According to LAK on r2SCAN geometries, an O atom (bonded to 1 In, 1 Ga and 1 Zn at 1.82 to 2.15 Å) in amorphous InGaZnO4 of low density (5.53 g/cm³) (defect-free, quenched sample 1) (remark: such values missed their lab check; a learned potential made the glass) has a quadrupole coupling C_Q of ¹⁷O of 4.66 MHz.